Simulation summary

PbSnSTe [Pmm2, orthorhombic] was studied in mBJ (remark: doubtful: the gap is so narrow that the bands may be crossed or inverted), where its calculated band gap equals 0.13 eV.